orthorhombic lanthanum gallium oxide La3GaO6 [No. 36] by r2SCAN meta-GGA → magnetization M 0.00 μ_B/atom
monoclinic cesium mercury aluminum telluride CsHgAlTe3 [No. 15] by r2SCAN meta-GGA → magnetization M 0.00 μ_B/atom
monoclinic indium tin arsenide InSn3As [No. 9] by r2SCAN+rVV10 → magnetization M 0.00 μ_B/atom
cubic protactinium ruthenium carbide PaRu3C [No. 221] by r2SCAN+rVV10 → magnetization M 0.00 μ_B/atom
cubic La-Rh-Bi compound La12Rh6Bi [No. 204] by r2SCAN meta-GGA → magnetization M 0.00 μ_B/atom
orthorhombic YOI [No. 44] by r2SCAN+rVV10 → magnetization M 0.00 μ_B/atom
Ag2BeSiS4 [I-4] by HSE06 hybrid DFT → magnetization M 0.00 μ_B/atom
tetragonal Ga2BaNa2O2N2 [No. 84] by r2SCAN meta-GGA → magnetization M 0.00 μ_B/atom
HfTaNb2C2N2 [I4/mmm] by r2SCAN meta-GGA → magnetization M 0.00 μ_B/atom
trigonal barium magnesium palladium oxide BaMgPd2O6 [No. 162] by r2SCAN meta-GGA → magnetization M 0.00 μ_B/atom
orthorhombic Be3B8O6N6 [No. 25] by r2SCAN meta-GGA → magnetization M 0.00 μ_B/atom
Hf2O [P-31m] by r2SCAN meta-GGA → magnetization M 0.00 μ_B/atom
tetragonal barium aluminum germanide BaAl2Ge2 [No. 139] by r2SCAN meta-GGA → magnetization M 0.00 μ_B/atom
delafossite CuScO2 [R-3m] by r2SCAN+U → magnetization M 0.00 μ_B/atom
rhombohedral Al5Cu2Mn4CrSi6 [No. 166] by r2SCAN meta-GGA (remark: the magnetic order is undecided) → magnetization M 0.00 μ_B/atom
LiCuS2 [Pnnm] by r2SCAN meta-GGA → magnetization M 0.00 μ_B/atom
orthorhombic calcium indium oxide Ca2In2O5 [No. 63] by HSE06 hybrid DFT → magnetization M 0.00 μ_B/atom
orthorhombic barium molybdenum oxide Ba2MoO5 [No. 33] by r2SCAN meta-GGA → magnetization M 0.00 μ_B/atom
tetragonal HfSiTe [No. 129] by r2SCAN+rVV10 → magnetization M 0.00 μ_B/atom
cubic Dy-Rh-Zn compound DyRhZn2 [No. 225] by DFT (PBEsol) (remark: 4f moments left out) → magnetization M 0.00 μ_B/atom
orthorhombic tungsten molybdenum oxide WMoO4 [No. 65] by r2SCAN+U → magnetization M 0.00 μ_B/atom
tetragonal Y-Ga-Al compound YGaAl2 [No. 123] by r2SCAN meta-GGA → magnetization M 0.00 μ_B/atom
orthorhombic SnGeS2 [No. 31] by rev-vdW-DF2 → magnetization M 0.00 μ_B/atom
B2O3-II by r2SCAN meta-GGA → magnetization M 0.00 μ_B/atom
rhombohedral neodymium thorium nitride Nd3Th4N7 [No. 146] by r2SCAN meta-GGA (remark: 4f moments left out) → magnetization M 0.00 μ_B/atom
rhombohedral cobalt indium germanide Co4InGe3 [No. 146] by r2SCAN meta-GGA → magnetization M 0.38 μ_B/atom
Fe2CoAs2P4 [Pbca] by r2SCAN meta-GGA → magnetization M 0.00 μ_B/atom
tetragonal silver gold gallium telluride AgAuGa2Te4 [No. 82] by HSE06+D3 → magnetization M 0.00 μ_B/atom
hexagonal NbHgHS2 [No. 187] by r2SCAN+rVV10 → magnetization M 0.00 μ_B/atom
Y5Sn2Te5 [I4/mmm] by DFT (PBEsol) → magnetization M 0.00 μ_B/atom
HfTiCuGa2Al3 [Pmm2] by DFT (PBEsol) → magnetization M 0.00 μ_B/atom
cubic nickel zinc germanide Ni3Zn4Ge4 [No. 215] by r2SCAN meta-GGA → magnetization M 0.00 μ_B/atom